DFT results

| Crystal | Space group | System | Functional | Remark | Result |
|---|---|---|---|---|---|
| CoSi4 | P3121 | - | HSE | - | DOS within ~0.4 eV of EF 0.177 states/eV per atom |
| K2NiF4-type Sr2RuO4 | - | As(O) (next to 1 Ru), 1 in 20 | SG4 | - | DOS within ~0.4 eV of EF 0.596 states/eV per atom |
| In5 Rh1 | I4/mcm | Mg(In) (10-fold site), 1 in 20 | HSE12 | - | DOS within ~0.4 eV of EF 0.358 states/eV per atom |
| Bi1 Nb2 Pd9 | P4/mmm | - | WC | - | DOS within ~0.4 eV of EF 0.734 states/eV per atom |
| Au1 Sn1 Zr6 | Pm-3 | Ga(Sn), 1 in 4 | HSE | - | DOS within ~0.4 eV of EF 0.647 states/eV per atom |
| Mn5 Nb6 Ru1 | Immm | neutral v(Nb) (next to 7 Mn, 6 Nb and 1 Ru), 24-atom cell | r²SCAN | doubtful: the average over energy may be far from the value at the Fermi level itself, and can even change the other way | DOS within ~0.4 eV of EF 0.650 states/eV per atom |
| Ba1 P2 Zr1 | R-3m | neutral v(Zr), 28-atom cell | TM | doubtful: the average over energy may be far from the value at the Fermi level itself, and can even change the other way | DOS within ~0.4 eV of EF 0.507 states/eV per atom |
| Ag1 Bi2 O6 Pt1 | R3 | neutral N(i), 30-atom cell | HSE | - | DOS within ~0.4 eV of EF 0.210 states/eV per atom |
| Au3 Cu5 | Cmmm | neutral v(Cu) (site 1 of 3), 32-atom cell | r2SCAN+SOC | - | DOS within ~0.4 eV of EF 0.276 states/eV per atom |
| HfTiFeIr | F-43m | - | r²SCAN | - | DOS within ~0.4 eV of EF 0.479 states/eV per atom; spin polarisation near the Fermi level 36.44 %; largest atomic spin magnetic moment 1.921 μB |
| Pd5Cu3 | Cmmm | neutral Pd vacancy (site 2 of 3), 32-atom cell | r2SCAN+D3(BJ) | - | DOS within ~0.4 eV of EF 0.839 states/eV per atom |
| Ca1 La2 Zn1 | P4/mmm | neutral v(La), 32-atom cell | HSE | - | DOS within ~0.4 eV of EF 0.779 states/eV per atom |
| Ba1 Hf4 S8 | R-3m | neutral v(S) (site 2 of 2), 26-atom cell | GGA-PBEsol | - | DOS within ~0.4 eV of EF 0.402 states/eV per atom |
| Al1 Cr6 P1 | Pm-3 | neutral v(P), 32-atom cell | HSE | - | DOS within ~0.4 eV of EF 0.506 states/eV per atom |
| Cu1 Sc2 Y1 | Cmcm | - | vdW-DF2 | - | DOS within ~0.4 eV of EF 1.222 states/eV per atom |
| Al2PAs | R-3m | Sb substituting for As, 12.5% Sb | HSE | - | DOS within ~0.4 eV of EF 0.238 states/eV per atom |